Simulation summary

DFT (PBEsol) run on BiAgSiSe4 [#5], I-4 configuration finished: atomic volume = 26.4 Å3/atom